Calculated properties

crystal & symmetry & system & method & result \\
\hline
GeTi$_3$O$_8$ & Pmmm & - & SevenNet-0 (machine-learned potential) & cell volume per atom 10.5 A^3/atom \\
VMo$_4$Si$_{10}$ & I4/mmm & - & DFT-PBEsol & cell volume per atom 13.1 A^3/atom \\
Fe$_4$Pd & I4/mmm & constrained to the Fe$_4$Ni lattice & revPBE & average DOS within approximately ±0.2 eV of the Fermi level 0.792 states/eV per atom; spin polarization near E$_F$ -34.91 %; largest local magnetic moment (spin contribution) 2.601 Bohr magnetons \\
ZnSnO2 & P4mm & - & PBEsol+D3(BJ) & harmonic average of the effective mass of holes over crystal directions 0.902 mₑ \\